DFT results

We ran optB86b-vdW on ZrNbAl4 in F-43m ((001) biaxial strain, ε_∥ = +1%, ε_⊥ = 0) and found that its density of states within about 0.2 eV of the Fermi level is 0.396 states/eV per atom, its energy relative to the unstrained cell is 3.234 meV/atom and its mean in-plane stress, positive in tension is 3.085 GPa.
When La2AgAuIn2Ga4 in C2 is calculated with HSEsol+SOC, the density of states within about 0.2 eV of the Fermi level is 0.245 states/eV per atom.
When LuZnAl in Imma is calculated with r²SCAN+SOC (remark: doubtful: the average over energy may be far from the value at the Fermi level itself, and can even change the other way), the density of states within about 0.2 eV of the Fermi level is 0.577 states/eV per atom.
We ran r²SCAN+rVV10 on Nb2VZn in P4/mmm and found that its density of states within about 0.2 eV of the Fermi level is 0.829 states/eV per atom and its mean Fermi velocity is 3.374 10⁵ m/s.
We ran DFT-PBEsol on TiNb2C2 in Immm and found that its density of states within about 0.2 eV of the Fermi level is 0.476 states/eV per atom, its shear modulus (Hill average) is 122.1 GPa, its Young's modulus (Hill average) is 308.3 GPa, its Drude plasma energy (mean over directions) is 4.304 eV, its resistivity times mean free path, ρλ (mean over directions) is 12.47 10⁻¹⁶ Ω m² and its Poisson's ratio (Hill average) is 0.262.
We ran rSCAN on Mo2N in R-3m and found that its density of states within about 0.2 eV of the Fermi level is 0.540 states/eV per atom and its mean Fermi velocity is 4.079 10⁵ m/s.
When Pd2AuSn in Fm-3m is calculated with AM05, the density of states within about 0.2 eV of the Fermi level is 0.404 states/eV per atom and the mean Fermi velocity is 9.082 10⁵ m/s.
We ran DFT-PBEsol on TiNbV2N4 in P3m1 and found that its density of states within about 0.2 eV of the Fermi level is 0.461 states/eV per atom, its shear modulus (Hill average) is 79.87 GPa, its Young's modulus (Hill average) is 217.8 GPa, its elastic constant C11 is 349.8 GPa, its elastic constant C12 is 290.2 GPa and its elastic constant C13 is 123.2 GPa.